Computed values

rhombohedral ZrTaC2 [R-3m, rhombohedral], (10-10)-oriented surface, 4.6 Å thin film | DFT-PBEsol | work function 4.22 eV
1H-CaAlSi [P-6m2, hexagonal], (11-20)-oriented surface, 8.4 Å thin film | DFT-PBEsol | work function 4.17 eV
hexagonal TiAl [P-6m2, hexagonal], (11-20)-oriented surface, 10.1 Å thin film | BLYP | work function 3.11 eV
W3Mo2 [Fmmm], (010) surface, 8.9 Å film | vdW-DF2 | work function 4.50 eV